When the (110) face of double perovskite Ba2MoO6Zn (t_film = 8.7 Å) is calculated with DFT-PBE, the E_vac − E_VBM is 5.4 eV.